Calculated properties

With Boltzmann equation in r²SCAN+rVV10, with Li's mass set to 63.5, we obtain for tetragonal SnZnLi2Se4 (I-4, No. 82) (temperature: 300, mass of: Li, mass: 63.5) a relative coherence contribution to the lattice thermal conductivity at 300 K (BTE, r2SCAN, one element's mass changed) of 2.11 %, a relative weight of four-phonon processes in the scattering of heat-conducting phonons at 300 K after changing the mass of one atomic species (r2SCAN Boltzmann transport) of 14.4 %, a Λ_50 at 300 K (phonon BTE, r2SCAN, mass of one element changed) of 76.8 nm, a κ_ph,a (300 K, r2SCAN BTE, modified mass for one atomic species) of 3.83 W/m·K, a κ_L along b at 300 K (r2SCAN, phonon BTE, modified mass for one element) of 3.83 W/m·K and a c-axis lattice thermal conductivity at 300 K from the Boltzmann transport equation in r2SCAN with the atomic mass of one element altered of 5.01 W/m·K.

With r2SCAN, we obtain for a (44-1) slab of monoclinic AgMg8Li3 (C2/m, No. 12) a specific surface energy of 0.81 J m⁻².

With HSE06, we obtain for cubic Fe2GeO4 (Fd-3m, No. 227) a MFP below which phonons contribute 50% of κ_lat at 300 K (HSE06, BTE) of 40.4 nm and a fraction of the scattering of heat-carrying phonons arising from four-phonon (4ph) processes in an HSE06 Boltzmann transport calculation at 300 K of 3.4 %.

Calculations on hexagonal NbZrB4 (P6/mmm, No. 191) with linear response in PBEsol yield a λ of 0.33.

Calculations on BaAu3Si (P4/nmm) with r2SCAN yield a ρ_calc of 11.03 g/cm^3, a signed distance to the hull of all other phases (positive above) of -42 meV per atom, an atomisation energy per atom of 4.01 eV/atom and a D(E_F) of 0.50 per eV per atom.

With Boltzmann equation in r²SCAN+U, we obtain for wolframite WNiO4 (remark: without scattering by spins) a lattice thermal conductivity anisotropy κ_max/κ_min at 300 K (r2SCAN+U, BTE) of 1.80, a κ_lat along the lowest-conductivity axis (T = 300 K, BTE, r²SCAN+U) of 6.89 W/m·K, a directionally averaged κ_L at 300 K (BTE, r2SCAN+U) of 9.23 W/m·K and an average lattice thermal conductivity at 300 K for a grain size of 20 nm (r2SCAN+U) of 3.78 W/m·K.

Calculations on orthorhombic In4Au2Pr (Pnma, No. 62) with r2SCAN (remark: 4f moments left out) yield a net magnetization of 0.00 μB/atom.

Calculations on orthorhombic Cu3YCa (Cmcm, No. 63) (wavelength: 633, thickness: 10) with r2SCAN yield a minimum principal-axis plasma energy ħω_p,min of 3.90 eV, a principal plasma energy ratio ħω_p,mid/ħω_p,max of 0.84, a reflectance (633 nm) of 73 %, a plasmonic quality factor −ε_1/ε_2 at 633 nm of 1.27, a CIE L* of 84 and a CIE a* of 4.

With r2SCAN, we obtain for cubic Zn6RhMn (Fm-3m, No. 225) a light transmittance τ_v of a layer of thickness 200 nm under daylight illumination of 0.00 %.

With r2SCAN, we obtain for hexagonal Zn3Ni2Sc3 (P-62m, No. 189) a logarithmic average phonon frequency ω_log in r2SCAN of 14.7 meV, a clean-limit London penetration depth (r2SCAN) of 66 nm, an intrinsic coherence length ξ_0 from r²SCAN of 135 nm, a Fermi-surface variation of the superconducting energy gap Δ calculated with r2SCAN of 96 % and a λ⟨ω²⟩ (r2SCAN) of 192 meV².

Calculations on tetragonal Nb2Si (I4/mcm, No. 140) with r2SCAN yield a volume per atom of 16.3 A^3/atom.

Calculations on Gd2Si2O7 (P-1) with r2SCAN (remark: the magnetic order is undecided) yield a largest local moment of 6.88 μ_B, a spontaneous magnetization of 0.00 T and an E(lowest non-FM order) − E(FM) of -1 meV per magnetic atom.